Calculations on Ti3Zn2N [P4132] with TPSS yield a density of states within about 0.4 eV of the Fermi level of 0.919 states/eV per atom.

Calculations on Hf1 Ni1 P1 [Pnma] with DFT-HSE06 yield a density of states within about 0.4 eV of the Fermi level of 0.342 states/eV per atom.